Computed values

compound	symmetry	case	functional	remark	N(E) within ~0.4 eV of E_F [states/eV per atom]
BaMgAg	Pnma, #62	Li_Mg defect, 1 out of 8	PBEsol	-	0.691
In₃Al₂N₄As	Cm, #8	Ge_Al defect (next to 1 N), 1 out of 6	HSE06	-	0.056
NbSi₄C₅	I4̄m2, #119	-	r2SCAN+rVV10	-	0.287
D0c Pt₃Al	-	Ga_Al defect, 1 out of 8	HSE03	-	0.423
ZrTi₂NiSi₄	Pm, #6	-	rVV10	doubtful: the average over energy may be far from the value at the Fermi level itself, and can even change the other way	0.600
Sr₃Rh₂Zn	R3̄c, #167	La_Sr defect, 1 out of 12	PBEsol	-	0.461
Au₄Ag₄GaSn₁₅	P1, #1	-	MS-B86bl	-	0.425
Hf₃Pd₄	R3̄, #148	Nb_Hf defect, 1 out of 12	r2SCAN	-	0.622